Computed values

At the HSE06 on r2SCAN geometries level, 3C-SiC (F-43m) containing 1.8×10²¹ cm⁻³ of substitutional Te_C (3.7% of the C sublattice) (periodic neutral impurities, r2SCAN lattice of the undoped host, spin-orbit coupling neglected) (remark: not checked against measurements) shows a mean energy of the Te p level in the valence band (above the valence band edge) of -0.24 eV, a bottom of the Te p level in the valence band (above the valence band edge) of -0.24 eV, a top of the Te p level in the valence band (above the valence band edge) of -0.24 eV, a filling of the Te p level in the valence band of 100 % and a share on Te of the Te p level in the valence band of 26 %.